{"formula": "loss of one O atom from adsorbed MoOCl to the Mo(321) surface, leaving MoCl* and O*", "xc": "harmonic transition-state theory on RPBE//rev-vdW-DF2", "log10 of the rate constant of the forward reaction in s⁻¹ at 200 °C": 7.0, "log10 of the rate constant of the forward reaction in s⁻¹ at 300 °C": 8.1, "log10 of the rate constant of the forward reaction in s⁻¹ at 400 °C": 8.8, "log10 of the reverse rate constant in s⁻¹ at 300 °C, per site at unit coverages": 6.5}
{"formula": "the aqueous cleavage of the Ge-O bond of Ge(OH)2F-OSiH3 (a cluster model of SiGe's oxide) by HCl", "case": "3 further explicit waters, etchant at 1 mol/L, its parts already together, associative path", "xc": "ωB97M-V/SMD//B3LYP-D4", "remark": "this method missed its lab check; the change with temperature is unreliable", "Gibbs energy of activation at 80 °C taken as the largest increase from the reactants or any preceding minimum [kJ/mol]": 36.3, "decadic logarithm of the Eyring–Polanyi rate per bond in s⁻¹ at 80 °C with the pre-formed etchant complex at 1 mol dm⁻³": 7.5}
{"formula": "a-In–Ga–Zn–O with cation ratio In:Ga:Zn = 2:1:2", "case": "O atom (bonded to 1 In, 1 Ga and 1 Zn; 3.21 Å from the defect) at an O vacancy holding one H (charge -1; as H on metal; the missing O was bonded to 1 In, 1 Ga and 1 Zn; nearest metals Ga at 1.9 Å, Zn at 1.9 Å, In at 2.2 Å, In at 3.5 Å and Ga at 3.5 Å)", "xc": "r2SCAN", "remark": "such values missed their lab check; a learned potential made the glass; it may ionize in a larger cell; metals trap two of the electrons, and in HSE06 such forms are almost never as stable as charge +1", "C_Q (e²qQ/h) of ¹⁷O [MHz]": 4.12, "ηQ": 0.77}
{"formula": "interstitial C at the Σ3 (112)[1-10] symmetric tilt grain boundary in L12 Al3Sc", "case": "solute concentration at the boundary of 1 atom/1.64 nm²", "xc": "RPBE", "remark": "not checked against measurements", "energy of the solute at its most stable segregation site minus that at an interstitial site in bulk Al₃Sc [eV]": -0.68}
{"formula": "Si(100)-(2×1), with one Cl on each dimer atom", "case": "SiH3Cl adsorbed, 1.18 nm² cell, gas at 10 Pa", "xc": "transition-state theory on rev-vdW-DF2//r²SCAN+rVV10", "remark": "not checked against measurements", "log10 of the equilibrium fractional coverage by the intact molecule at 250 °C, ignoring reactions": -9.5}
{"formula": "zincblende indium monoarsenide", "case": "phosphorus substitutional on arsenic (P_As), charge q = 0, n_def = 1×10²⁰ cm⁻³", "xc": "HSE06 (partly with r²SCAN force constants) + T-matrix and Boltzmann transport", "remark": "the same calculation in r2SCAN missed its lab check", "average mass-only phonon-defect scattering rate at 0.5 THz [ns⁻¹]": 0.0079, "average mass-only phonon-defect scattering rate at 1 THz [ns⁻¹]": 0.16, "average mass-only phonon-defect scattering rate at 1.5 THz [ns⁻¹]": 1.8, "average mass-only phonon-defect scattering rate at 2 THz [ns⁻¹]": 4.6}
{"formula": "Ge4Se3S", "sg": "P-1", "case": "C on Ge's site, an ordered alloy, on the 2i site with 3 Se neighbours at a mean 2.55 Å", "xc": "r²SCAN+rVV10 with HSE06 band edges", "remark": "a charge may not be stable", "maximum stable charge state, q_max [e]": 2}
{"formula": "SiH3(NMe2) adsorbed on Si0.5Ge0.5(100)-(2×1), with one Cl on each dimer atom", "case": "molecular adsorption, coverage 0.82 nm⁻²", "xc": "RPBE-D3//r²SCAN+rVV10", "remark": "not checked against measurements; one random arrangement of the alloy", "adsorption energy E_ads (negative = exothermic) [eV]": -0.31}
{"formula": "a-SiO₂ functionalized with OH at 4.1 groups/nm²", "case": "Ta atom (in Cl2Ta; bonded to 2 Cl, and to 3 O of the surface) of the adsorbed product of the step O-H* + (O)2TaCl3* → (O)3TaCl2* + HCl (earlier: TaCl5 binds at O-H and loses Cl as HCl, then the grafted group loses Cl as HCl to another O-H), areal coverage of 0.69 per square nanometer", "xc": "PBEsol ΔSCF on r²SCAN+rVV10 geometries", "remark": "not checked against measurements; one small patch, and a learned potential made the glass; the surface is metastable, as it has a lower form; the product may have lower forms; less sure for a transition metal in a compound", "XPS chemical shift of Ta 4f7/2 vs. Ta bonded to 5 Cl in TaCl₅(g) [eV]": -0.62}
{"formula": "bare, unpassivated NiSi(010) (space group No. 62, Pnma setting, b shortest)", "case": "Br atom (bonded to Si; one of 3 alike) of intact adsorbed SiBr4, areal coverage of 0.89 per square nanometer", "xc": "RPBE ΔSCF on r²SCAN+rVV10 geometries", "remark": "its lab check passed, but had no case like this; the thin slab distorts; the surface is metastable, as it has a lower form; at best metastable, as a reacted form is lower; a charge-transfer final state, so the main line may lie higher", "Br 3d5/2 binding energy (referenced to the Fermi level, calibrated to one measured line) [eV]": 70.51}
{"formula": "4H-SiC", "sg": "P63mc", "case": "Au on Si's site, 4H polytype, hexagonal (h) Si site, neutral, 3 unpaired electrons, 1e20 defects/cm³, averaged over directions", "xc": "HSE06 (partly with r²SCAN force constants) + T-matrix and Boltzmann transport", "remark": "the same calculation in r2SCAN missed its lab check; leaves out scattering by the defect's spin or reorientation; from a small supercell, whose images affect the defect strongly", "lattice thermal conductivity at room temperature with defect scattering from the mass difference only [W m⁻¹ K⁻¹]": 142, "lattice thermal conductivity κL at room temperature including only the force-constant perturbation of the defect [W m⁻¹ K⁻¹]": 277}
{"formula": "AlMe2Cl adsorbed on hydroxylated wurtzite ZnO(0001), with 5.6 bridging OH per nm²", "case": "molecular adsorption, coverage 0.92 nm⁻²", "xc": "RPBE-D3//r²SCAN+rVV10", "remark": "not checked against measurements; the slab has an unscreened polarization field; counts from the monomer, though the vapour can be largely dimers; at best metastable, as a reacted form is lower in r2SCAN+rVV10; a bond of the surface opens", "adsorption energy E_ads (negative = exothermic) [eV]": -2.91}
{"formula": "single gas-phase pair of neutral B and Ne atoms", "case": "screened-to-unscreened ratio of the internuclear potential, for the lowest state found", "xc": "scalar-relativistic r²SCAN", "remark": "not checked against measurements", "screening function at an interatomic distance of 0.05 Å": 0.720, "screening function at an interatomic distance of 0.07 Å": 0.646, "screening function at an interatomic distance of 0.1 Å": 0.554, "screening function at an interatomic distance of 0.125 Å": 0.489, "screening function at an interatomic distance of 0.15 Å": 0.431, "screening function at an interatomic distance of 0.2 Å": 0.340}
{"formula": "F solute at the Σ9(114)[1-10] STGB in bcc W", "case": "solute concentration at the boundary of 1 atom/0.85 nm²", "xc": "PBEsol", "remark": "only its sign in r2SCAN was checked against measurements", "Rice-Wang ΔW_sep per solute, no solute migration to a better surface site after cleavage (< 0 embrittling) [eV]": -3.72}
{"formula": "cubic gallium(III) antimonide", "case": "iron substitutional on gallium (Fe_Ga)", "xc": "DD-RSH-CAM", "Fe–Sb nearest-neighbour bond length for charge 0 [Å]": 2.66, "Δr(Fe) from the lattice site, q = 0 [Å]": 0.11, "Fe–Sb nearest-neighbour bond length for charge -1 [Å]": 2.66, "Δr(Fe) from the lattice site, q = -1 [Å]": 0.08}
{"formula": "lone Mo adatom on the Al-alloyed Co(0001) surface, with Al in 25% of top-layer sites", "xc": "RPBE", "remark": "the same calculation in r2SCAN+rVV10 missed its lab check on metal adatoms; the added element's arrangement is assumed", "adatom binding energy relative to the free atom (negative = bound) [eV]": -3.661}